vdW-DF-cx run on (010)-oriented β-SrHN surface, 9.7 Å slab finished: IP = 2.95 eV